Computed values

Formula & Symmetry & Theory & Remark & E_form [eV/atom] \\
\hline
titanium platinum silicide Ti3PtSi4 & Pm & DFT (PBE) & - & -0.59 \\
aluminum gallium oxide AlGaO3 & R32 & r2SCAN meta-GGA & doubtful: it includes the strain energy of another functional's geometry & -2.72 \\